Computed values

Crystal  Space group  Case  Method  Result
hexagonal La<sub>2</sub>SSe<sub>2</sub>  P-6m2, hexagonal  -  DFT-LDA  elastic stiffness constant C<sub>13</sub> 14.86 GPa; elastic stiffness constant C<sub>33</sub> 128.8 GPa; elastic stiffness constant C<sub>44</sub> 6.16 GPa; ν (Hill average) 0.414; isotropic aggregate V<sub>P</sub> 3.812 km s⁻¹; polycrystalline transverse sound velocity 1.464 km s⁻¹
monoclinic Mn<sub>5</sub>Pt<sub>2</sub>Pd<sub>3</sub>  P2/m, monoclinic  -  GGA-PBE  d<sub>min</sub>(Pt–first shell) 2.699 Å; maximum first-shell Pt–neighbour separation r<sub>max</sub> 2.986 Å
trigonal ErCrTeO<sub>6</sub>  P-31c, trigonal  -  PBE+U  mean atomic volume 12.5 Å³ per atom
monoclinic Na<sub>4</sub>SnO<sub>3</sub>  Cc, monoclinic  (100) biaxial strain, ε = -2.4%  GLLB-SC  hole effective mass m<sub>h</sub>* harmonically averaged over directions 2.204 m0